Simulation summary

- GeSe2 (space group Fdd2): r²SCAN+rVV10 shifted to the HSE06 gap zero-frequency electronic refractive index 2.52, optical permittivity ε_opt 6.37, index of refraction n for 589 nm light 2.76, long-wavelength refractive-index anisotropy 0.078, optical anisotropy Δn (589 nm) 0.117, direct absorption onset at α = 1 μm⁻¹ 2.55 eV [experiment: GeSe2 (phase not stated): refractive index 2.83 (at 589 nm, middle principal value)]
- CaFeF4 (space group C2/c): r²SCAN+U shifted to the HSE06 gap zero-frequency electronic refractive index 1.51, optical permittivity ε_opt 2.27, index of refraction n for 589 nm light 1.52, long-wavelength refractive-index anisotropy 0.015, optical anisotropy Δn (589 nm) 0.016, reciprocal dispersive power 76
- SrSF (space group C2/m, no. 12): r²SCAN shifted to the HSE06 gap zero-frequency electronic refractive index 1.89, optical permittivity ε_opt 3.59, index of refraction n for 589 nm light 1.94, long-wavelength refractive-index anisotropy 0.194, optical anisotropy Δn (589 nm) 0.211, reciprocal dispersive power 30
- Na₃Sc₃ZrS₈ (space group R3̄m, no. 166): r²SCAN shifted to the HSE06 gap zero-frequency electronic refractive index 2.40, optical permittivity ε_opt 5.77, index of refraction n for 589 nm light 2.60, long-wavelength refractive-index anisotropy 0.229, optical anisotropy Δn (589 nm) 0.329, direct absorption onset at α = 1 μm⁻¹ 2.64 eV